bare (110) face of tungsten, reaction MoO2Cl2 → MoOCl2* + O* at a full inhibitor layer of 3-hexyne (bound by hexyne → C6H9* + ½ H2; 3.4 per nm²), lateral cell area 1.48 nm², under 10 Pa of gas / transition-state theory on rev-vdW-DF2//r2SCAN+rVV10 (remark: not checked against measurements; from a constrained structure, not a true saddle; the top may be a constrained point on the way into the layer; with estimated vibrations) / log10 of the net rate per site in s⁻¹ at 250 °C, ignoring competing reactions: -2.4 / log10 of the net rate per site in s⁻¹ at 400 °C, ignoring competing reactions: -2.0 / log10 of the net rate per site in s⁻¹ at 550 °C, ignoring competing reactions: -1.7
β-Si3N4(0001) with 6.0 OH and 6.0 NH per nm², reaction OH* + aniline → NHPh* + H2O, 1.50 nm² cell, gas at 10 Pa / transition-state theory on r2SCAN+rVV10 (remark: this method missed its lab check on sticking probabilities; the slab has a lower form) / log10 of the net rate per site in s⁻¹ at 150 °C, ignoring competing reactions: -23.4 / log10 of the net rate per site in s⁻¹ at 250 °C, ignoring competing reactions: -19.2 / log10 of the net rate per site in s⁻¹ at 350 °C, ignoring competing reactions: -16.3 / log10 of the net rate per site in s⁻¹ at 450 °C, ignoring competing reactions: -14.2
hydroxylated m-ZrO$_{2}$($\bar{1}$11), bridging OH coverage 4.5 nm⁻², reaction Ru(tmm)(CO)3 → Ru(tmm)(CO)2* + CO (Ru(tmm)(CO)3 = tricarbonyl(trimethylenemethane)ruthenium) at a full inhibitor layer of bis(dimethylamino)dimethylsilane (bound by SiMe2(NMe2)2 + H* → SiC4H12N* + C2H7N; 2.3 per nm²), lateral cell area 1.33 nm², under 10 Pa of gas / transition-state theory on r2SCAN+rVV10 (remark: not checked against measurements; from a constrained structure, not a true saddle; the final products' energy is unknown; the reference layer relaxed to a lower form; with estimated vibrations) / log10 of the net rate per site in s⁻¹ at 150 °C, ignoring competing reactions: -66.8 / log10 of the net rate per site in s⁻¹ at 250 °C, ignoring competing reactions: -54.2 / log10 of the net rate per site in s⁻¹ at 350 °C, ignoring competing reactions: -45.6
amorphous Al$_{2}$O$_{3}$ with 7.2 OH/nm², reaction [C4H7O2]* + Mo(CO)6 → [C4H7O2]Mo(CO)5* + CO at a full inhibitor layer of butanoic acid (bound by nPrCOOH + OH* → C4H7O2* + H2O; 4.5 per nm²), lateral cell area 1.11 nm², under 10 Pa of gas / transition-state theory on r2SCAN+rVV10 (remark: not checked against measurements; one patch of a glass that a learned potential made; the slab has a lower form; with estimated vibrations) / log10 of the net rate per site in s⁻¹ at 150 °C, ignoring competing reactions: -14.7 / log10 of the net rate per site in s⁻¹ at 250 °C, ignoring competing reactions: -11.9 / log10 of the net rate per site in s⁻¹ at 350 °C, ignoring competing reactions: -10.0
bare (0001) face of ruthenium, reaction C3H7ClSi* → C3H7* + ClSi* at a full inhibitor layer of trichloro(propyl)silane (bound by Si(nPr)Cl3 → SiC3H7Cl* + 2 Cl*; 1.3 per nm²), lateral cell area: 1.57 nm² / transition-state theory on optB88-vdW//r2SCAN+rVV10 (remark: r2SCAN+rVV10 missed its lab check on layers' densities and losses; a higher saddle may lie on the way; an unconfirmed saddle; the product can fall back, so it assumes a further step that takes 1 s; the products may lie far above their lowest places; with estimated vibrations) / log10 of the net rate per site in s⁻¹ at 150 °C, ignoring competing reactions: -3.7 / log10 of the net rate per site in s⁻¹ at 250 °C, ignoring competing reactions: -3.0 / log10 of the net rate per site in s⁻¹ at 350 °C, ignoring competing reactions: -2.5 / log10 of the net rate per site in s⁻¹ at 450 °C, ignoring competing reactions: -2.2
amorphous HfO$_{2}$ with 6.7 OH/nm², reaction Ru(tmm)(CO)3 → Ru(tmm)(CO)2* + CO (Ru(tmm)(CO)3 = tricarbonyl(trimethylenemethane)ruthenium) at a full inhibitor layer of acetylacetone (enol) (bound by Hacac + OH* → C5H7O2* + H2O; 3.3 per nm²), less one molecule per cell,, lateral cell area 1.19 nm², under 10 Pa of gas / transition-state theory on rev-vdW-DF2//r2SCAN+rVV10 (remark: not checked against measurements; from a constrained structure, not a true saddle; one patch of a glass that a learned potential made; with estimated vibrations) / log10 of the net rate per site in s⁻¹ at 150 °C, ignoring competing reactions: -25.5 / log10 of the net rate per site in s⁻¹ at 250 °C, ignoring competing reactions: -20.8 / log10 of the net rate per site in s⁻¹ at 350 °C, ignoring competing reactions: -17.5
amorphous Ta2O5 with 4.7 OH per nm², reaction C5H13O3Si* + H* → C5H14O3Si at a full inhibitor layer of trimethoxy(propyl)silane (bound by Si(nPr)(OMe)3 + H* → SiC5H13O2* + CH4O; 1.6 per nm²), 1.27 nm² cell / transition-state theory on HSE06-D3(BJ)//r2SCAN+rVV10 (remark: r2SCAN+rVV10 missed its lab check on layers' densities and losses; a higher saddle may lie on the way; one patch of a glass that a learned potential made; other bonds change too; the loss may only thin the layer; the slab has a lower form) / log10 of the net rate per site in s⁻¹ at 150 °C, ignoring competing reactions: -8.2 / log10 of the net rate per site in s⁻¹ at 250 °C, ignoring competing reactions: -2.8 / log10 of the net rate per site in s⁻¹ at 350 °C, ignoring competing reactions: -0.2 / log10 of the net rate per site in s⁻¹ at 450 °C, ignoring competing reactions: 1.5
bare (0001) face of cobalt, reaction [C5H14NSi]* + CoCp2 → C5H5* + [C5H14NSi]Co(C5H5)* (CoCp2 = bis(cyclopentadienyl)cobalt) at a full inhibitor layer of (dimethylamino)trimethylsilane (bound by SiMe3(NMe2) → SiC5H14N* + ½ H2; 2.0 per nm²), less one molecule per cell,, lateral cell area 1.47 nm², under 10 Pa of gas / transition-state theory on r2SCAN+rVV10 (remark: not checked against measurements; from a constrained structure, not a true saddle; the final products' energy is unknown; with estimated vibrations) / log10 of the net rate per site in s⁻¹ at 150 °C, ignoring competing reactions: -17.1 / log10 of the net rate per site in s⁻¹ at 250 °C, ignoring competing reactions: -13.8 / log10 of the net rate per site in s⁻¹ at 350 °C, ignoring competing reactions: -11.8
bare Cu(111), reaction C5H9O2* + H2O → tBuCOOH + OH* at a full inhibitor layer of pivalic acid (bound by tBuCOOH → C5H9O2* + ½ H2; 3.4 per nm²), 1.48 nm² cell, gas at 10 Pa / transition-state theory on r2SCAN+rVV10 (remark: this method missed its lab check on layers' densities and losses; a higher saddle may lie on the way) / log10 of the net rate per site in s⁻¹ at 150 °C, ignoring competing reactions: -2.0 / log10 of the net rate per site in s⁻¹ at 250 °C, ignoring competing reactions: 0.4 / log10 of the net rate per site in s⁻¹ at 350 °C, ignoring competing reactions: 1.3 / log10 of the net rate per site in s⁻¹ at 450 °C, ignoring competing reactions: 2.0
NH$_{2}$/NH$_{3}$-terminated AlN(0001), with NH$_{2}$ on 3/4 and NH$_{3}$ on 1/4 of the topmost Al atoms, reaction Hacac → C5H7O2* + H* (Hacac = acetylacetone (enol)), lateral cell area 1.00 nm², under 10 Pa of gas / transition-state theory on optB88-vdW//r2SCAN+rVV10 (remark: r2SCAN+rVV10 missed its lab check on sticking probabilities; from a constrained structure, not a true saddle; the polar slab has an unscreened field; the product can fall back, so it assumes a further step that takes 1 s; with estimated vibrations) / log10 of the net rate per site in s⁻¹ at 150 °C, ignoring competing reactions: -6.1 / log10 of the net rate per site in s⁻¹ at 250 °C, ignoring competing reactions: -7.4 / log10 of the net rate per site in s⁻¹ at 350 °C, ignoring competing reactions: -8.3 / log10 of the net rate per site in s⁻¹ at 450 °C, ignoring competing reactions: -8.9
bare Mo(110), reaction [C4H7O]* + HfCl4 → Cl* + [C4H7O]HfCl3* at a full inhibitor layer of butanal (bound by butanal → C4H7O* + ½ H2; 5.9 per nm²), 1.54 nm² cell, gas at 10 Pa / transition-state theory on rev-vdW-DF2//r2SCAN+rVV10 (remark: not checked against measurements; a higher saddle may lie on the way; an unconfirmed saddle; the product can fall back, so it assumes a further step that takes 1 s; with estimated vibrations) / log10 of the net rate per site in s⁻¹ at 150 °C, ignoring competing reactions: -19.8 / log10 of the net rate per site in s⁻¹ at 250 °C, ignoring competing reactions: -18.4 / log10 of the net rate per site in s⁻¹ at 350 °C, ignoring competing reactions: -17.6
amorphous SiO2 with 4.1 OH per nm², reaction O-H* + MoCl5 → O-MoCl4* + HCl at a full inhibitor layer of butylphosphonic acid (bound by BuPO3H2 + OH* → PC4H10O3* + H2O; 3.4 per nm²), less one molecule per cell,, 1.45 nm² cell, gas at 10 Pa / transition-state theory on optB88-vdW//r2SCAN+rVV10 (remark: not checked against measurements; from a constrained structure, not a true saddle; one patch of a glass that a learned potential made; the separated products may be too high; the slab has a lower form; with estimated vibrations) / log10 of the net rate per site in s⁻¹ at 250 °C, ignoring competing reactions: -5.6 / log10 of the net rate per site in s⁻¹ at 400 °C, ignoring competing reactions: -1.7 / log10 of the net rate per site in s⁻¹ at 550 °C, ignoring competing reactions: -1.2
clean (100)-oriented TiN surface, reaction RuO4 → RuO3* + O* at a full inhibitor layer of CF3COOH (bound by CF3COOH → C2O2F3* + ½ H2; 5.6 per nm²), less one molecule per cell,, lateral cell area 1.78 nm², under 10 Pa of gas / transition-state theory on r2SCAN+rVV10 (remark: not checked against measurements; the product can fall back, so it assumes a further step that takes 1 s; with estimated vibrations) / log10 of the net rate per site in s⁻¹ at 150 °C, ignoring competing reactions: -7.6 / log10 of the net rate per site in s⁻¹ at 250 °C, ignoring competing reactions: -6.0 / log10 of the net rate per site in s⁻¹ at 350 °C, ignoring competing reactions: -4.9
bare (110) face of tantalum, reaction BuSH → SH* + C4H9* (BuSH = butanethiol), lateral cell area 1.23 nm², under 10 Pa of gas / transition-state theory on optB88-vdW//r2SCAN+rVV10 (remark: r2SCAN+rVV10 missed its lab check on sticking probabilities; a lower path may exist; with estimated vibrations) / log10 of the net rate per site in s⁻¹ at 150 °C, ignoring competing reactions: 4.2 / log10 of the net rate per site in s⁻¹ at 250 °C, ignoring competing reactions: 4.4 / log10 of the net rate per site in s⁻¹ at 350 °C, ignoring competing reactions: 4.3 / log10 of the net rate per site in s⁻¹ at 450 °C, ignoring competing reactions: 4.3
amorphous TiO$_{2}$ with 4.1 OH/nm², reaction [C4H9S]* + Hf(NMe2)4 → NMe2* + [C4H9S]Hf(NMe2)3 (Hf(NMe2)4 = tetrakis(dimethylamido)hafnium) at a full inhibitor layer of butanethiol (bound by BuSH + OH* → C4H9S* + H2O; 2.7 per nm²), less one molecule per cell,, lateral cell area 1.46 nm², under 10 Pa of gas / transition-state theory on optB88-vdW//r2SCAN+rVV10 (remark: not checked against measurements; no saddle was found; one patch of a glass that a learned potential made; the adsorbed product is only the whole precursor, with a bridging ligand; the products lie above the transition state; with estimated vibrations) / log10 of the net rate per site in s⁻¹ at 150 °C, ignoring competing reactions: -1.5 / log10 of the net rate per site in s⁻¹ at 250 °C, ignoring competing reactions: 2.7 / log10 of the net rate per site in s⁻¹ at 350 °C, ignoring competing reactions: 3.0